Within PBEsol, randomly distributed Mn_Cu substitutional defects in cubic Cu (copper) (space group Fm3̄m, no. 225) (2.9 per 100 host sites, ferromagnetic initial configuration) (remark: from only two cells) is found to have a d_min(Mn–Mn) of 2.58 Å, a minimum interatomic distance r_min for Mn-Cu pairs of 2.49 Å and a d_min(Cu–Cu) of 2.49 Å.